DFT results

gas-phase reaction HiPr-amd → CH3CH(CH3)NHC(CH3)NCHCH3 + CH3, HiPr-amd: N,N'-diisopropylacetamidine by ωB97M(2)//PBE0-D3(BJ) (remark: not checked against measurements) => reaction enthalpy at 298 K 324.9 kJ mol⁻¹
C dangling bond (backed by three Si, a C adatom over a second-layer C) near the interface of SiO2 on the polar faces of 4H-SiC (model 2), 0.4 Å into the amorphous SiO2 from interface 1, the Si face, (0001), of 4H-SiC against SiO2, Fermi level at the VBM of 4H-SiC, against H2 molecules by DFT-r2SCAN (remark: one site in one model; not checked against measurements) => defect formation energy from the H-passivated site, charge state +1 0.23 eV, defect formation energy from the H-passivated site, charge state 0 2.28 eV, defect formation energy from the H-passivated site, charge state -1 5.22 eV
reaction [CoCl2]2(g) + 2 SiH2Cl2(g) → Co2Si(s) + SiCl4(g) + 4 HCl(g) by optB88-vdW//rev-vdW-DF2 (remark: this method missed its lab check, putting depositions too far uphill) => reaction energy from total electronic energies -2.35 eV, reaction free energy at 200 °C with each gas at 1 bar -3.07 eV, reaction free energy at 300 °C with each gas at 1 bar -3.20 eV, reaction free energy at 400 °C with each gas at 1 bar -3.34 eV
baddeleyite (ZrO2), Hg incorporated on the Zr sublattice, spin magnetic moments of 1 and 0 μB in charge states -1 and -2, respectively by DD-r2SCAN (remark: one charge is never the lowest (negative U)) => offset ΔQ of the potential energy curve minima for charge states -1 and -2 2.71 amu^½ Å, largest atom displacement on changing charge state, -1/-2 0.16 Å
amorphous In-Ga-Zn-O (In:Ga:Zn = 3:1:2), In atom (neighbours O at 2.05, 2.08, 2.08, 2.25 and 2.41 Å; nearest metal Zn at 2.85 Å; 5.02 Å from the defect) at an O vacancy holding one H (charge 0; as H on metal; the missing O was bonded to 2 In, 1 Ga and 1 Zn; nearest metals Zn at 1.9 Å, Ga at 2.0 Å, In at 2.1 Å, In at 2.2 Å and Ga at 3.7 Å) by LAK on r2SCAN geometries (remark: a learned potential made the glass; it may ionize in a larger cell; this form is never the stable one in HSE06) => l = 0 component of the spin population in the atom's PAW augmentation sphere 0.003 electrons, p-projected spin density integrated over the atomic PAW sphere 0.000 electrons, d spin density integrated over the atom's PAW sphere 0.000 electrons
a-SiO2 with a surface OH coverage of 4.1 per nm², reaction O-H* + AlMe2(OiPr) → O-AlMe2* + iPrOH (AlMe2(OiPr) = isopropoxodimethylaluminium), A = 1.45 nm² per cell by ωB97M-V//r2SCAN+rVV10 with a CCSD(T) cluster correction (remark: not checked against measurements; one patch of a glass that a learned potential made; the slab has a lower form) => adsorbed-product state energy with respect to the isolated reactants -2.03 eV, reaction energy including product desorption, relative to the separated reactants -1.16 eV, energy required to desorb the gaseous product 0.88 eV
Cl at the [1-10] Σ11 (113) symmetric tilt grain boundary in bcc Mo, Γ = 1/0.99 atoms/nm² by DFT-PBEsol (remark: the same calculation in r2SCAN missed its lab check) => solute binding energy at the most stable site relative to a substitutional site in bulk Mo, negative if bound -2.28 eV
the reaction CH3N(CH)N* → CH3NN* + CH* on Pt(111) by r2SCAN+rVV10//rev-vdW-DF2 (remark: the same calculation in rev-vdW-DF2 missed its lab check) => barrier height from the adsorbed reactant to the transition state 0.80 eV
2H-WSe2, C incorporated on the W sublattice by DFT-HSE06 => d_min(C–Se), q = -2 1.96 Å, off-center displacement of C (charge state -2) 1.52 Å
pristine monoclinic HfO2(-111) slab after swapping 3.1 O atoms per nm² for 2 Cl atoms each, removal of one surface atom as HfCl4(g), surface area of 1.31 nm² per cell by RPBE//r2SCAN+rVV10 (remark: not checked against measurements; an upper bound) => removal energy at the easiest site found, with any ligands taken from the surface 1.78 eV
tetragonal (P42/nmc) Hf0.5Zr0.5O2 with Sc on 6.25% of the cation sites and F on 3.12% of the anion sites, stress-free, one quasi-random Hf15Zr15Sc2O62F2 cell by DFT-r2SCAN (remark: not checked against measurements; the cell is held, and may deform if free) => average high-frequency dielectric constant ε∞ 4.81
polar orthorhombic (Pca21) HfO2 with Ti on 6.25% of the cation sites, (001) film at +1% biaxial strain, one quasi-random Hf30Ti2O64 cell by DFT-r2SCAN (remark: not checked against measurements) => tr(ε^S)/3 (static, relative) 25.1, out-of-plane static dielectric constant at fixed strain 26.2, average high-frequency dielectric constant ε∞ 4.81, εaa(0) at fixed strain, a being the long axis 21.2, static dielectric constant along b at fixed strain 28.0, static dielectric constant along the polar c axis at fixed strain 26.2
bare Ru(0001), bis(ethylcyclopentadienyl)ruthenium adsorbed on a full inhibitor layer of CF3COOH (bound by CF3COOH → C2O2F3* + ½ H2; 6.3 per nm²), 1.57 nm² cell by r2SCAN+rVV10 (remark: not checked against measurements) => molecular adsorption energy, E(surface + molecule) − E(surface) − E(molecule) -0.85 eV
splitting of the silicon–oxygen bond of Si(OH)3-OGe(OH)3, a cluster mimicking the oxide formed from SiGe, by a water molecule in aqueous solution, +3 explicit H2O, pure H2O, associative by PBE0-D3(BJ)/SMD//B3LYP-D4 (remark: this method missed its lab check; in ωB97M-V/SMD it lies below a neighboring minimum, so is no barrier from that side) => Gibbs free energy change at 25 °C from the separated reactants to transition state 1 (Si-O bond-forming step) 52.1 kJ mol⁻¹, ΔG‡ for H transfer via TS3 measured from the separated reactants at 25 °C 63.7 kJ mol⁻¹, ΔG(isolated reactants → Si–O cleavage TS4) at 25 °C 64.3 kJ mol⁻¹
GaSe monolayer, free-standing, with one top-side Se point vacancy and one Cu atom, relaxed adsorption geometry, approach from above, periodic sheet of 63 atoms by r2SCAN+rVV10 => highest occupied eigenvalue aligned to the electrostatic vacuum potential on the atom's side -4.78 eV, lowest unoccupied eigenvalue aligned to the electrostatic vacuum potential on the atom's side -4.18 eV
the reaction CH3N* → CH2N* + H* on Rh(111) by harmonic transition-state theory on RPBE//rev-vdW-DF2 => log₁₀ of the forward rate constant kf (s⁻¹) at 200 °C 2.5, log₁₀ of the forward rate constant kf (s⁻¹) at 300 °C 4.3, log₁₀ of the forward rate constant kf (s⁻¹) at 400 °C 5.6, log10 of the backward rate constant in site⁻¹ s⁻¹ at 300 °C and unit coverages 6.6
gaseous Ru(cod)(CO)3, cod: 1,5-cyclooctadiene by ωB97M-V//PBE0-D3(BJ) => multiplicity (2S + 1) of the ground state 1
gaseous ICl⁻, doublet, anion of: iodine monochloride by ωB97X-D3(BJ) => I–Cl distance 2.845 Å
bare non-crystalline InGaZnO4, C atom (in C5H5Mg; bonded to H and 2 C, and to Zn of the surface) of reacted MgCp2 (split into C5H5Mg (on O and Zn) and C5H5 (on In)), coverage 0.86 × 10¹⁴ cm⁻² by HSE06 ΔSCF on r2SCAN+rVV10 geometries (remark: its lab check passed, but had no case like this; one small patch, and a learned potential made the glass; other products may be lower) => C 1s core-electron binding energy (CEBE) from the adsorbate-free substrate's vacuum level on a scale anchored to one measured line 290.01 eV
gas-phase electron-impact dissociative ionization ZnHBr + e⁻ → H⁺ + ZnBr + 2e⁻ by ωB97M-V//ωB97X-D3(BJ) (remark: not checked against measurements) => thermochemical threshold at 0 K 16.82 eV
clean NiSi(010) with adsorbed CF, face indexed in Pnma with b the shortest axis, not dissociated, surface concentration 0.89E14 cm-2 by RPBE (remark: the thin slab distorts; the surface is metastable, as it has a lower form; a bond of the surface opens) => shortest C-Si bond length between adsorbate and surface 1.89 Å
gas-phase reaction Bi(NMe2)3 + H2O → Bi(NMe2)2(OH) + HNMe2 by r2SCAN-D4//PBE0-D3(BJ) (remark: not checked against measurements; the barrier from the reactants' complex may be much higher) => enthalpy of activation at 298 K (one step, relative to separated reactants) -14.6 kJ mol⁻¹
Al1 Ru1 in Pm-3m, Mo incorporated on the Al sublattice by DFT-r2SCAN (remark: not checked against measurements) => heat of solution of molybdenum (references: bulk Mo and bulk Al) 0.57 eV
amorphous Ga2O3, O atom (bonded to 3 Ga; 3.86 Å from the defect) at an O vacancy holding one H (charge +1; as H on metal; the missing O was bonded to 3 Ga; nearest metals Ga at 1.8 Å, Ga at 2.0 Å, Ga at 2.3 Å, Ga at 3.1 Å and Ga at 3.2 Å) by HSE06 on r2SCAN geometries (remark: such values missed their lab check; a learned potential made the glass) => ¹⁷O QCC (C_Q) 5.09 MHz